crystal  symmetry  system  functional  remark  result
rhombohedral CdInAlO₄  R3m  -2% uniaxial strain along [11-20]  PBEsol+D3  doubtful: the differences between the cells may be largely numerical noise or rounding  hole mass (harmonic mean over directions) 2.564 m_e
L12 Fe₃Ge  -  -1.5% uniaxial strain along [110]  r²SCAN  doubtful  energy relative to the unstrained cell 1.888 meV/atom; uniaxial stress, positive in tension -3.320 GPa
Zn6S5Se  P3m1  -  HSE06@PBE  -  calculated band gap 2.74 eV
tetragonal ordered AlP₀.₂₅As₀.₇₅  I4̄2m  on the lattice of Ga4PAs3  PBE  -  mean distance to the nearest neighbour 2.434 Å; mean distance from the Al site to its 4 nearest neighbours 2.462 Å